Simulation summary

| Crystal | experiment | Functional | Remark | Result |
|---|---|---|---|---|
| MnPt (101)/trigonal SiO2 (10-10) | - | r2SCAN+rVV10 with HSE06 band edges | this method failed a lab check: a barrier's change between two metals on one substrate | Ec − EF at the interface 4.20 eV; EF − Ev at the interface 3.67 eV |
| MoP (10-11)/KNO3 (11-20) | - | r2SCAN+rVV10 with HSE06 band edges | this method failed a lab check: a barrier's change between two metals on one substrate | Ec − EF at the interface 0.63 eV; EF − Ev at the interface 4.42 eV |
| Rh on a diamond (110) substrate | - | r2SCAN with HSE06 band edges | this method failed its lab check | Ec − EF at the interface 4.18 eV; EF − Ev at the interface 1.12 eV |
| Pm-3m TmMg(100) on Fm-3m KH(100) | - | r2SCAN+rVV10 with HSE06 band edges | this method failed a lab check: a barrier's change between two metals on one substrate; 4f levels left out | Ec − EF at the interface 0.60 eV; EF − Ev at the interface 3.90 eV |
| Ir3Ge7 (100)/LiBr (100) | - | r2SCAN+rVV10 with HSE06 band edges | this method failed a lab check: a barrier's change between two metals on one substrate | Ec − EF at the interface 2.90 eV; EF − Ev at the interface 3.23 eV |
| TiN on an InP (110) substrate | - | r2SCAN with HSE06 band edges | this method failed a lab check: a barrier's change between two contacts on one III–V crystal; this method failed a lab check: a barrier's change between two nitrides or other such compounds on Si or Ge | Ec − EF at the interface 0.25 eV; EF − Ev at the interface 1.09 eV |
| P-3m1 PtSe2(0001) on P42/mnm SnO2(100) | - | r2SCAN+rVV10 with HSE06 band edges | this method failed a lab check: a barrier's change between two metals on one substrate | Ec − EF at the interface -0.25 eV; EF − Ev at the interface 3.11 eV |
| IrGa on 3C-SiC(001) | - | r2SCAN with HSE06 band edges | this method failed its lab check | Ec − EF at the interface 0.90 eV; EF − Ev at the interface 1.32 eV |
| film of TiAl (101) on rhombohedral perovskite-type LaAlO3 (11−20) | - | r2SCAN+rVV10 with HSE06 band edges | - | Ec − EF at the interface 1.02 eV |
| YIr on an AlN (10-10) substrate | - | r2SCAN with HSE06 band edges | this method failed its lab check | Ec − EF at the interface 2.44 eV; EF − Ev at the interface 3.17 eV |
| YSi on a c-BN (110) substrate | - | r2SCAN with HSE06 band edges | this method failed its lab check | Ec − EF at the interface 2.75 eV; EF − Ev at the interface 3.03 eV |
| film of Au (001) on B-type pentoxide-type Ta2O5 (110) | Au on Ta2O5: Schottky barrier for electrons = 1.6 eV (film, 298 K, gas-anodized oxide, Schottky emission) | r2SCAN+rVV10 with HSE06 band edges | - | Ec − EF at the interface 2.62 eV |
| hexagonal NbN (10-10)/KNdS2 (10-14) | - | r2SCAN+rVV10 with HSE06 band edges | this method failed a lab check: a barrier's change between two metals on one substrate; 4f levels left out | Ec − EF at the interface 1.66 eV; EF − Ev at the interface 1.42 eV |
| MoB (001)/tetragonal PbTiO3 (100) | - | r2SCAN+rVV10 with HSE06 band edges | this method failed a lab check: a barrier's change between two metals on one substrate | Ec − EF at the interface 0.39 eV; EF − Ev at the interface 2.47 eV |
| ZrIr3 (100)/TiO2 (112) [I41/amd] | - | r2SCAN+rVV10 with HSE06 band edges | this method failed a lab check: a barrier's change between two metals on one substrate | Ec − EF at the interface 0.62 eV; EF − Ev at the interface 2.97 eV |
| YPd3 on 4H-SiC(0001) | - | r2SCAN with HSE06 band edges | this method failed its lab check | Ec − EF at the interface 1.40 eV; EF − Ev at the interface 1.74 eV |
| ErGa2 on SiGe(001) | - | r2SCAN with HSE06 band edges | this method failed its lab check; 4f levels left out | Ec − EF at the interface 0.25 eV; EF − Ev at the interface 0.78 eV |
| MoSi2 (001)/Ag3AsS4 (010) | - | r2SCAN+rVV10 with HSE06 band edges | this method failed a lab check: a barrier's change between two metals on one substrate | Ec − EF at the interface 0.57 eV; EF − Ev at the interface 1.02 eV |
| MnAlGe on a ZnO (0001) substrate | - | r2SCAN with HSE06 band edges | this method failed its lab check | Ec − EF at the interface -0.61 eV; EF − Ev at the interface 3.11 eV |
| film of Cr (110) on HfO2 (111) (baddeleyite type) | - | r2SCAN+rVV10 with HSE06 band edges | - | Ec − EF at the interface 1.38 eV |
| WSi2 (101)/BaAgSb (0001) | - | r2SCAN+rVV10 with HSE06 band edges | this method failed a lab check: a barrier's change between two metals on one substrate | Ec − EF at the interface 0.82 eV; EF − Ev at the interface -0.47 eV |
| MoRh3 on 4H-SiC(000-1) | - | r2SCAN with HSE06 band edges | this method failed its lab check | Ec − EF at the interface 1.12 eV; EF − Ev at the interface 2.02 eV |
| Im-3m W(110) on C2/m Lu2Si2O7(110) | - | r2SCAN+rVV10 with HSE06 band edges | this method failed a lab check: a barrier's change between two metals on one substrate | Ec − EF at the interface 1.87 eV; EF − Ev at the interface 4.86 eV |
| CoGe2 (201)/Cu3NbS4 (110) | - | r2SCAN+rVV10 with HSE06 band edges | this method failed a lab check: a barrier's change between two metals on one substrate | Ec − EF at the interface 1.24 eV; EF − Ev at the interface 1.34 eV |